Computed values

Au$_{4}$Mo (space group R$\bar{3}$m)
functional: BEEF-vdW
energy of formation: 0.15 eV per atom

CdIn$_{2}$O$_{6}$Sn (space group R3)
functional: GGA-PBEsol
energy of formation: -1.55 eV per atom

Cu$_{6}$GeSn (space group P$\bar{6}$m2)
functional: DFT-LDA
energy of formation: 0.00 eV per atom

MgMoSe$_{4}$ (space group C2/c)
functional: SCAN+rVV10
energy of formation: -0.51 eV per atom

AlCuHg$_{2}$S$_{3}$Se (space group Cm)
functional: r²SCAN
energy of formation: -0.57 eV per atom

monoclinic ordered AuTe₀.₅Se₀.₂₅S₀.₂₅ (space group Cm)
functional: GGA-PBEsol
energy of formation: 0.07 eV per atom

ScZr4Ga (space group Cmmm)
functional: GGA-PBEsol
energy of formation: -0.21 eV per atom

Cl$_{4}$NaOV (space group C2)
functional: r2SCAN+D3(BJ)
energy of formation: -1.78 eV per atom